{"formula": "N at the (10-12)[1-210] symmetric tilt grain boundary in hcp Ru", "case": "1.46 solute atoms/nm²", "xc": "DFT (r2SCAN)", "remark": "this method missed its lab check", "segregation energy from its most stable site in bulk Ru (negative if bound) (most stable site) [eV]": -1.08}